Computed values

crystal & system & theory & result \\
\hline
the second transition state in the aqueous cleavage of the Si-H bond of Si(SiH3)3-H (a cluster model of silicon) by HF2⁻ & 6 further explicit waters, etchant at 1 mol/L, associative path; at this point: Si-H breaks and 2 H transfers & B3LYP-D4/C-PCM & Si-H distance (bond to the leaving group) 1.861 Å; magnitude of the imaginary frequency 1073 cm-1 \\
the fourth transition state in the aqueous cleavage of the Si-H bond of SiH2(NH2)-H (a cluster model of hydrogen-rich nitride or polysilazane) by HF2⁻ & 3 further explicit waters, etchant at 1 mol/L, associative path; at this point: H transfer & B3LYP-D4/C-PCM & Si-H distance (bond to the leaving group) 3.540 Å; magnitude of the imaginary frequency 991 cm-1 \\
transition state for gas-phase oxidative addition of SiH2Cl2 to IrCl3 to give IrH(SiHCl2)Cl3 & triplet path, step 1 of 2 & ωB97X-D3(BJ) & Si-H distance (bond that the reaction breaks) 1.49 Å; Si-H Mayer bond order (bond that the reaction breaks) 0.88; Ir-Si distance (bond that the reaction forms) 2.96 Å; Ir-Si Mayer bond order (bond that the reaction forms) 0.08; Ir-H distance (bond that the reaction forms) 2.29 Å; Ir-H Mayer bond order (bond that the reaction forms) 0.07 \\
second transition state in the aqueous oxidation of the Si-H bond of Si(GeH3)(SiH3)2-H (a cluster model of SiGe) by H2O2 & 3 further explicit waters, etchant at 1 mol/L, multistep oxidation; at this point: H-O forms, Si-H breaks and O-O breaks & B3LYP-D4/C-PCM & Si-H distance (bond to the leaving group) 1.547 Å; magnitude of the imaginary frequency 566 cm-1 \\